Calculated properties

ordered Ge0.5Si0.5O2 (space group Cmmm, no. 65), +1.2% uniaxial deformation along [001] | PBE0@PBE | calculated smallest direct gap 5.749 eV
WVS2Se2 (space group P3m1, no. 156) | r²SCAN+rVV10 | magnetic moment 0.15 μB per atom